Simulation summary

DFT (r2SCAN) predicts that an O atom (bonded to 2 In and 2 Zn at 2.09 to 2.13 Å) in InGaZnO<sub>4</sub> (amorphous, quench rate = 3 K/ps) (defect-free, quenched sample 8) (remark: such values missed their lab check; a learned potential made the glass) has a ¹⁷O quadrupole coupling C_Q (eQV_zz/h) of 3.73 MHz and an electric field gradient asymmetry parameter of 0.14.
r2SCAN ΔSCF on r2SCAN+rVV10 geometries gives a surface N atom (bonded to H and Si, and to Si of the adsorbate; level with the adsorbate-free surface's top heavy atom) beside the adsorbed product of the step N-H* + SiMe3(NMe2) → N-SiMe3* + HNMe2 on α-cristobalite SiO2(101) with 4.9 NH2 per nm² (coverage 0.61 per nm²) (remark: its lab check passed, but had no case like this; one of several forms of this termination; the surface is metastable, as it has a lower form; the product may have lower forms) a N 1s binding energy (referenced to the vacuum level of the adsorbate-free surface, calibrated to one measured line) of 402.08 eV.
optB88-vdW//r2SCAN+rVV10 gives the reaction [C5H7O2]* + Hf(MeCp)2Me(OMe) → Me* + [C5H7O2]Hf(MeCp)2(OMe)* (Hf(MeCp)2Me(OMe) = methoxo(methyl)bis(methylcyclopentadienyl)hafnium) at a full inhibitor layer of acetylacetone (enol) (bound by Hacac + OH* → C5H7O2* + H2O; 3.3 per nm²) on a-HfO<sub>2</sub> with a surface OH coverage of 6.7 per nm² (1.19 nm² cell) (remark: not checked against measurements; an unconfirmed saddle; one patch of a glass that a learned potential made) an E<sub>TS</sub> relative to the separated reactants of 1.09 eV and an E<sub>a</sub> from the adsorbed state of 2.10 eV.